Simulation summary

r2SCAN+rVV10 run on YOCl (R-3m, No. 166) finished: out-of-plane distance between a layer's outermost nuclei = 6.32 angstrom, layer strain upon isolation from the bulk = 0.0 %, interlayer spacing in the crystal = 9.30 angstrom, closest interlayer contact distance = 3.71 angstrom
r2SCAN with HSE06 band edges run on ordered Hf0.75Ti0.25O2 (P-1, No. 2), titanium vacancy defect (remark: further charges may be stable) finished: emission FWHM at room temperature for electron capture in charge state -3 = 0.72 eV
DFT (r2SCAN) run on diamond cubic Si (Fd-3m, No. 227), complex formed by a substitutional tin impurity and an interstitial iron atom finished: complex binding energy for (Sn_Si–Fe_i)^{•} from Sn_Si^{×} + Fe_i^{•} (positive means attraction) = 0.07 eV, complex binding energy for (Sn_Si–Fe_i)^{×} from Sn_Si^{×} + Fe_i^{×} (positive means attraction) = -0.06 eV
DFT (r2SCAN) run on Y8GeP3S4 (R-3m), (10-11) surface, ending in half a plane of Y over GePS2 finished: E_vac − E_F = 2.51 eV
DFT (r2SCAN) run on Cs2LiVO4 (Cmc2_1, No. 36), (041) face, outermost layer Cs, subsurface O, CsLi, 2 O, Li and V, from the bulk band edges finished: valence band maximum below the vacuum level = 4.39 eV
DFT (r2SCAN) run on Rb2Pt(CN)4 (Imma, No. 74), (100) face, outermost layer half a plane of Rb, subsurface N, from the bulk band edges finished: valence band maximum below the vacuum level = 4.83 eV
hybrid DFT (HSE06) run on ordered Cd0.25Zn0.75Te (P-43m, No. 215), aluminum-on-zinc substitution finished: E(0/+1) - E_VBM = 2.02 eV, E_CBM - E(0/+1) = 0.02 eV
hybrid DFT (HSE06) run on wurtzite ZnO, complex formed by a tin-on-zinc substitution and an interstitial hydrogen atom finished: metastable E(+1/+2) - E_VBM = 0.91 eV, metastable E_CBM - E(+1/+2) = 1.62 eV
hybrid DFT (HSE06) run on Rb2Hg3S4 (Ibam, No. 72), fluorine-on-sulfur substitution finished: E(-1/+1) - E_VBM = 1.67 eV, E_CBM - E(-1/+1) = 1.06 eV
DFT (r2SCAN) run on Tm2Pd2In (P4/mbm, No. 127), neutral indium vacancy defect, In-rich (remark: ends as Pd on In's site beside a vacancy of Pd) finished: formation energy E_f = 2.06 eV
r2SCAN+rVV10 with HSE06 band edges run on Sr5Al2Sb6 (Pnma, No. 62), germanium-on-antimony substitution, site 8d at 0.17 0.56 0.17, in the growth that favours it most (remark: further charges may be stable) finished: energy of formation for net charge +1 with the electron chemical potential at the VBM = 1.25 eV, energy of formation for net charge 0 with the electron chemical potential at the VBM = 0.99 eV, energy of formation for net charge -1 with the electron chemical potential at the VBM = 1.22 eV
r2SCAN+rVV10 with HSE06 band edges run on GaAl4Sb5 (Imm2), interstitial H, in the growth that favours it most finished: ΔH_f (E_F = E_VBM + E_g/2) = 1.69 eV